Calculated properties

r²SCAN+U shifted to the HSE06 gap run on RbMnPaO5 in Cc finished: refractive index at long wavelengths = 2.05, electronic permittivity = 4.19, refractive index at 589 nm = 2.23, birefringence at long wavelengths = 0.133, birefringence at 589 nm = 0.233, onset of direct absorption at 1 per μm = 2.32 eV
r²SCAN shifted to the HSE06 gap+SOC run on CsBaPaO4 in I4mm finished: refractive index at long wavelengths = 1.89, electronic permittivity = 3.56, refractive index at 589 nm = 1.92, birefringence at long wavelengths = 0.077, birefringence at 589 nm = 0.080, Abbe number = 42